According to HSE06 hybrid DFT, Ba2PdTe (space group Imma) has a density ρ of 5.288 g cm⁻³, a mean distance to the closest neighbouring atom of 3.382 Å, an a-axis lattice constant of 9.657 Å, a unit-cell parameter b of 13.67 Å, a lattice parameter c of 9.682 Å and an average bond length from Te to its 6 closest atoms of 3.453 Å.
At the HSE06 hybrid DFT level, Pt4SeS3O16 (space group Imm2, No. 44) shows a density ρ of 7.174 g cm⁻³, a mean distance to the closest neighbouring atom of 1.771 Å, an a-axis lattice constant of 6.441 Å, a unit-cell parameter b of 12.55 Å, a lattice parameter c of 6.937 Å and an average bond length from Se to its 2 closest atoms of 1.678 Å.